[HSE06-D3(BJ)//r2SCAN+rVV10] adsorbate-free GaSb(110), etch step (*Br)(*SbH)GaBr2 → the surface without it + GaBr3(g) (GaBr3 leaving; once the site has reacted with 3 HBr), 1.58 nm² surface cell (remark: not checked against measurements): ΔE_rxn including desorption of the products = 1.80 eV
[ωB97M-V/SMD//B3LYP-D4] aqueous-phase reaction of F⁻ with the hafnium silicate model cluster SiF3–OHf(OH)3 that breaks the Si–O bond, 3 added explicit waters, c(etchant) = 1 mol/L, along the associative path (remark: this method missed its lab check; the metal has fewer neighbors than in many solids, so may react far more easily than its film; the metal may hold too few waters; forms with a further bridge, which can be much lower, were left out): electronic part (gas phase) of the Gibbs activation barrier at 25 °C = 61.3 kJ/mol, implicit solvation term in ΔG‡ (25 °C) = -2.5 kJ/mol, ΔZPE term of the free-energy barrier ΔG‡ at 25 °C = -17.6 kJ/mol, ΔH‡_thermal (25 °C, excl. ZPE) = -2.3 kJ/mol, -TΔS term in the Gibbs free energy barrier at 25 °C = 3.8 kJ/mol
[r2SCAN+rVV10] hydrogen-passivated Si(100)-2×1 surface with one H bonded to each dimer Si atom, reaction Si-H* + BMe3 → Si-BMe2* + CH4 (ligand exchange on a hydrogen-ended surface), 1.18 nm² supercell: ZPVE correction to ΔE‡ referenced to the adsorbed reactants = 0.07 eV, ΔE_ZPE of the TS, referenced to infinitely separated reactants = 0.09 eV, ZPE correction to E_ads (before reaction) = 0.02 eV, reaction zero-point energy change ΔZPE (infinitely separated reactants to infinitely separated products) = 0.04 eV
[r2SCAN] Cl substituting for Ti at the coincidence interface of C54 TiSi2(001) with N-terminated wurtzite AlN(000-1), one solute atom per 0.79 nm², matched at 4:9 surface cells, rotated by 0.1°, AlN strained by 2.5% and 1.9%, with a the shortest axis and c the longest (remark: this method missed its lab check; an idealized interface, with no sites tried inside the AlN; may depend strongly on the coverage; the conductor would break within itself first; the fracture surfaces are metastable): free-surface minus interface segregation energy per solute atom (Rice-Wang, negative = embrittling), with the solute on the TiSi2 fracture surface = -4.45 eV, ΔW_sep (solute on the TiSi2 fracture surface) = -0.91 J m-2
[G0W0@ωB97X-D3(BJ)//ωB97X-D3(BJ)] gaseous Mo(OAc)2, name: bis(acetato)molybdenum (remark: not checked against measurements): binding energy of occupied level 19 counted down from the HOMO, degenerate levels counted once = 33.4 eV
[PBEsol on HSE06 geometries] rutile titanium dioxide, Pd replacing Ti (PdTi), charge +1, spin 1/2, about C1 symmetry, nucleus: Ti with 6 O at 1.89 to 2.04 Å, 4.57 Å from the atom with the most spin (remark: a lower, rearranged state exists): N↑ − N↓ in the atom's Voronoi cell = -0.002 electrons
[r2SCAN with a full core hole] amorphous multicomponent oxide with In, Ga and Zn cations in a mole ratio of 4:1:1, O atom (neighbours In at 2.14 Å (which has 5 O), In at 2.20 Å (6 O), In at 2.26 Å (6 O), In at 2.27 Å (5 O); 3.6 Å from the defect) at an O vacancy (charge +2; the missing O was bonded to 3 In; nearest metals In at 2.3 Å, In at 2.4 Å, In at 2.8 Å, In at 3.6 Å and In at 3.6 Å), 1 eV broadening, energies calibrated against the measured ZnO peak (remark: not checked against measurements; a learned potential made the glass; includes a lasting rearrangement of the glass): σ_peak (O K-edge absorption, 1st of 2 peaks) = 0.97 Mb, O K-edge XAS peak cross-section (peak 2 of 2) = 0.85 Mb
[LAK on r2SCAN geometries] Ga2O3 in the amorphous phase, O atom (bonded to 3 Ga; 3.38 Å from the defect) at an O vacancy holding one H (charge -1; as H on metal; the missing O was bonded to 3 Ga; nearest metals Ga at 1.6 Å, Ga at 1.9 Å, Ga at 2.1 Å, Ga at 3.2 Å and Ga at 3.4 Å) (remark: such values missed their lab check; a learned potential made the glass; metals trap two of the electrons): NQCC C_Q for ¹⁷O = 5.35 MHz
[LAK on r2SCAN geometries] amorphous Ga-Zn oxide (Ga:Zn = 1:2), Ga atom (neighbours O at 1.85, 1.87 and 1.91 Å; H at 1.58 Å; nearest metal Zn at 2.96 Å; 1.58 Å from the defect) at an O vacancy holding two H (charge +2; as one H on metal and a hydroxyl; the missing O was bonded to 1 Ga and 3 Zn; nearest metals Ga at 1.7 Å, Zn at 2.3 Å, Zn at 2.8 Å, Zn at 3.0 Å and Zn at 3.4 Å) (remark: such values missed their lab check; a learned potential made the glass): C_Q (e²qQ/h) of ⁷¹Ga = -18.7 MHz, EFG asymmetry parameter η = 0.76
[r2SCAN+rVV10//rev-vdW-DF2] CH3O adsorbed on Ru(10-15) precovered with 2.4 Me-amd per nm², 1.69 nm² cell, Me-amd: N,N'-dimethylacetamidinate (remark: the same calculation in rev-vdW-DF2 missed its lab check on clean surfaces; the clean surface's cell may differ in width): ΔΔE_ads vs. clean surface (positive = weaker binding) = 0.46 eV
[r2SCAN with semicore states] amorphous multicomponent oxide with In, Ga and Zn cations in a mole ratio of 2:1:3, In atom (bonded to 6 O at 2.09 to 2.36 Å), pristine, quenched model 5 (remark: such values missed their lab check, which had only other elements; a learned potential made the glass): indium-115 quadrupolar coupling C_Q = -223 MHz
[ωB97X-D3(BJ)] the gas-phase protolysis RuHCl3 + H2 → RuH2Cl2 + HCl (remark: a ground state's spin is unsure): reacting Ru-Cl bond length in reactant 1 = 2.16 Å, Mayer bond order of the reacting Ru-Cl bond in the first reactant = 1.07, Hirshfeld atomic charge on ruthenium in reactant 1 = 0.44 e
[r2SCAN-D4//ωB97X-D3(BJ)] gas-phase dissociative ionization e⁻ + La(NH2)(OEt)2 → La(OEt)2⁺ + NH2 + 2 e⁻ (remark: not checked against measurements): thermodynamic threshold energy at 0 K = 8.36 eV
[ωB97M-V/SMD//B3LYP-D4] aqueous cleavage of the Al-O bond of [Al(OH)3-OSi(OH)3]⁻ (a cluster model of a silicate of Al) by H2O2 (keeping its O-O bond), microsolvated by 3 extra waters, 1 mol/L etchant, metal binds the entering ligand first (remark: this method missed its lab check; the change with temperature is unreliable; the metal has fewer neighbors than in many solids, so may react far more easily than its film; the metal may hold too few waters; ωB97M-V's barriers on metals are below measured ones; forms with a further bridge, which can be much lower, were left out): lg(k/s⁻¹) per bond from Eyring theory at 80 °C and c(etchant) = 1 mol/L = 0.2
[r2SCAN] amorphous multicomponent oxide with In, Ga and Zn cations in a mole ratio of 3:2:1, O atom (bonded to 2 In, 1 Ga and 1 Zn; 3.70 Å from the defect) at interstitial H (charge +1; as a hydroxyl; nearest metals Ga at 2.4 Å, In at 2.6 Å, Ga at 2.7 Å, Ga at 2.7 Å and In at 3.2 Å) (remark: not checked against measurements; a learned potential made the glass; without the cell's charged background, about 0.2 eV higher per unit of positive charge; with the core hole its sign may differ): initial-state contribution to the O 1s binding energy shift from the average over O atoms in the defect-free film = 0.34 eV, initial-state ΔBE(O 1s) vs. the same atom without the defect = 0.33 eV
[HISS] V_O+2F defect near the interface of Al2O3 on GaAs(001) with an As-terminated surface, a-Al2O3, 1.8 Å from interface 1 = upper As-terminated GaAs(001) surface in contact with Al2O3 (remark: one site in one model; shallow levels aren't counted): charge state stable throughout the band gap of GaAs = 0.00 e
[r2SCAN+rVV10 on rescaled r2SCAN geometries] tantalum carbide (space group Fm-3m, cubic), Br bound to the C vacancy, Br adjacent to 6 Ta and 12 C (remark: not checked against measurements; the small cell strains the interstitial, raising its energy): binding energy of interstitial bromine to the vacancy excluding ZPE (positive for attraction) = 5.69 eV, E_b(Br–vacancy) for interstitial Br (positive = bound, incl. r²SCAN ZPE) = 5.69 eV
[HSE06 on r2SCAN geometries] F-43m InP host with nitrogen incorporated at 3.12% of the phosphorus lattice positions (6.1×10²⁰ cm⁻³), non-SOC calculation, ordered array of charge-neutral dopants, undoped r2SCAN+rVV10 cell parameters (remark: not checked against measurements): shift of the valence band maximum on doping, referenced to the host atomic cores = -0.026 eV, unfolded weight at the valence band edge E_v = 97 %, fraction of the valence band edge state on nitrogen = 1.4 %, change in CBM energy due to doping, with the host atom cores as reference = -0.380 eV, CBM spectral weight = 75 %, N share of the CB edge = 4.3 %
[r2SCAN] Al-doped antipolar orthorhombic Pbca Hf0.75Zr0.25O2 with 6.25% Al on the cation sites and 1.56% charge-compensating O vacancies on the O sites, zero stress, one Hf23Zr7Al2O63 special quasirandom structure (SQS) (remark: not checked against measurements): computed E_g (counting any defect levels) = 4.3 eV
[r2SCAN+rVV10] O vacancy near the interface of amorphous SiO2 on single-layer MoS2, 7.3 Å from interface 2 on the amorphous SiO2 side, site bound to 2 Si, Fermi energy at the valence band edge of the MoS2 monolayer, chemical potential from molecular O2 (remark: one site in one model; not checked against measurements): defect formation energy in charge state +1 = 7.20 eV, defect formation energy in charge state 0 = 5.93 eV
[r2SCAN] grain boundary diffusion of Si along the Σ3(111)[1-10] symmetric tilt boundary of fcc Rh (remark: this method missed its lab check): segregation energy referenced to the solute's lowest-energy site in bulk Rh (negative values favor segregation) = -0.07 eV
[r2SCAN molecular dynamics] AlAs (space group F-43m), recoiling As atom, bonded to 4 Al, 144-atom cell at 0 K, kicked along [0.17 -1 0.01], 48° from pointing at a bonded neighbour, on a line that passes 1.6 Å from the Al atom 4.4 Å ahead, one trajectory after a recoil of 17.2 eV: displacement of the primary knock-on atom from its lattice site at 61.28 fs = 3.08 Å, displacement of the primary knock-on atom from its lattice site at 93.47 fs = 3.89 Å, displacement of the primary knock-on atom from its lattice site at 137.3 fs = 4.34 Å, displacement of the primary knock-on atom from its lattice site at 200.6 fs = 5.23 Å, displacement of the primary knock-on atom from its lattice site at 302.87 fs = 5.99 Å, displacement of the primary knock-on atom from its lattice site at 453.83 fs = 5.05 Å
[PBEsol ΔSCF on r2SCAN+rVV10 geometries] amorphous HfO2 with 6.7 OH per nm², Si atom (bonded to 2 H, and to 2 O and 2 Hf of the surface) of intact adsorbed SiH2, coverage 0.84 per nm² (remark: its lab check passed, but had no case like this; one small patch, and a learned potential made the glass; at best metastable, as a reacted form is lower; a bond of the surface opens): Si 2p3/2 binding energy (referenced to the vacuum level of the adsorbate-free surface, calibrated to one measured line) = 105.04 eV
[r2SCAN] an extra Ir atom in amorphous Si2N2O, charge -1, mean over cells' lowest sites (remark: this method missed its lab check; a learned potential made the glass; the guest binds to a flaw of the glass in some cells): shortest Ir–X distance (X = any atom) = 2.04 Å